DFT results

When a C interstitial defect in cubic BN is calculated with hybrid DFT (HSE06), the shortest C–N bond length, q = +2 is 1.34 Å, the shortest C–N bond length, q = +1 is 1.22 Å, the shortest C–N bond length, q = 0 is 1.25 Å, the shortest C–N bond length, q = -1 is 1.30 Å and the shortest C–N bond length, q = -2 is 1.33 Å.

We ran B3LYP-D4/C-PCM with 12 explicit outer waters on aqueous [In(NH3)2(OH)(H2O)3]²⁺ (octahedral, singlet) and found that its ⟨r(In–NH₃)⟩ is 2.250 Å, its mean In–O(hydroxido) bond length is 2.140 Å, its ⟨r(In–OH2)⟩ is 2.246 Å, its number of solute–outer water hydrogen bonds with the solute as donor is 9 and its n_HB accepted from outer-shell waters is 3.